First-principles data

G0W0@PBEsol run on Hf5N2 (R-3m), start: PBEsol finished: lifetime of electrons at 2 eV by G0W0 from PBEsol = 5.0 fs, inelastic mean free path of electrons at 2 eV by G0W0 from PBEsol = 2.3 nm, lifetime of holes at 2 eV by G0W0 from PBEsol = 1.8 fs, inelastic mean free path of holes at 2 eV by G0W0 from PBEsol = 0.52 nm, inelastic mean free path of electrons at 5 eV by G0W0 from PBEsol = 0.7 nm
G0W0@PBEsol run on FeBe3 (Pm-3m, #221) finished: lifetime of electrons at 2 eV by G0W0 from PBEsol = 3.7 fs, inelastic mean free path of electrons at 2 eV by G0W0 from PBEsol = 3.1 nm, inelastic mean free path of electrons at 5 eV by G0W0 from PBEsol = 1.3 nm, lifetime of holes at 2 eV by G0W0 from PBEsol = 5.9 fs, inelastic mean free path of holes at 2 eV by G0W0 from PBEsol = 1.5 nm, ratio of majority to minority electrons' paths at 2 eV by G0W0 from PBEsol = 2.4